Computed values

formula; system; theory; remark; result
isolated slab with 5 metal-atom layers built from bulk P21/c HfO2 in the (-111) orientation; in-plane lattice constants optimized, areas taken before relaxation, unpassivated; r2SCAN on r2SCAN+rVV10 geometries; not checked against measurements; "surface energy σ (mean of both faces) 1.25 J/m²; energy measured from that of the bulk P21/c monoclinic structure 338.8 meV per cation; abs(E_vac(top face) − E_vac(bottom face)) 0.00 eV"
isolated slab with 5 metal-atom layers built from bulk P21/c Hf0.5Zr0.5O2 in the (111) orientation; alternating Hf and Zr planes, 1 × (2 N substituted for 3 O) per 49 Å² cell on each surface; r2SCAN+rVV10; not checked against measurements; "surface energy σ (mean of both faces, relative to the crystal and free NH3 and H2O at 0 K) 3.39 J/m²; energy measured from bulk monoclinic (P21/c) and reservoirs of free NH3 and H2O at 0 K 1036.7 meV per cation; ΔE per 3 O → 2 N substitution (vs. bare film, NH3 in, H2O out, negative if favorable) 5.342 eV; abs(E_vac(top face) − E_vac(bottom face)) 0.08 eV; IP − IP_bare (each from the bulk valence band edge and averaged over both faces) -0.72 eV"
a free-standing (110) film of 6 cation layers cut from tetragonal (P42/nmc) ZrO2; indexed on a 3.6 × 3.6 × 5.2 Å cell, with 1 × (O replaced by 2 Cl) on each face per 26 Å² cell; r2SCAN on r2SCAN+rVV10 geometries; "not checked against measurements; it may have no barrier to the lower form; only metastable"; "surface energy σ (mean of both faces, relative to the crystal and free HCl and H2O at 0 K) 1.12 J/m²; energy measured from bulk monoclinic (P21/c) and reservoirs of free HCl and H2O at 0 K 387.8 meV per cation; E(products) − E(reactants) per O replaced by 2 Cl when the clean slab reacts with HCl and liberates H2O -1.246 eV; abs(E_vac(top face) − E_vac(bottom face)) 0.03 eV"